Computed values

compound & space group & method & elastic constant (C11) [GPa] & elastic constant (C12) [GPa] & elastic constant (C13) [GPa] & elastic constant (C22) [GPa] & elastic constant (C23) [GPa] & elastic constant (C33) [GPa] \\
\hline
Ag2FeSnSe4 & Pmn21 & r2SCAN+rVV10 & 74.7 & 40.8 & 37.0 & 70.3 & 45.0 & 91.1 \\
Sc6Co5Ni & Cmmm & DFT-r2SCAN & 187 & 63.8 & 53.6 & 187 & 53.9 & 198 \\